1. amorphous phase of ZnSnO₃, reaction Zn-O + H2O → Zn-OH + H-O of one molecule with one Zn-O bond, 2.01 Å reactive Zn–O bond, one picked for a low TS, attacked Zn: 4 O neighbours, leaving-group O: 2 Sn and 1 Zn neighbours at 98° and 132° to the bond, product state: r²SCAN+rVV10 (remark: a learned potential made the glass; other bonds change too) Bader charge of the attacked Zn 1.35 e, Bader charge of the leaving O -1.30 e, Bader charge of the molecule's O -1.32 e, Bader charge of the transferred H 0.64 e